{"formula": "3C-SiC", "sg": "F-43m", "case": "interstitial Mn, charge +2, 5 unpaired electrons", "xc": "HSE", "distance from Mn to C (the 4 nearest C) [Å]": 1.95, "stretching force constant between Mn and C (the 4 nearest C) [eV/Å²]": 13.1, "distance from Mn to Si (the 6 nearest Si) [Å]": 2.34, "stretching force constant between Mn and Si (the 6 nearest Si) [eV/Å²]": 8.3}